First-principles data

[r2SCAN] orthorhombic Y3Pt4Ge4 (Immm, No. 71): formation energy per atom = -1.06 eV atom⁻¹
[r2SCAN] tetragonal CsKNi2F6 (P4/mmm, No. 123): maximum local magnetic moment = 1.68 μB, saturation magnetization = 0.00 T, FM stabilisation energy against the most favourable competing order = -97 meV per magnetic atom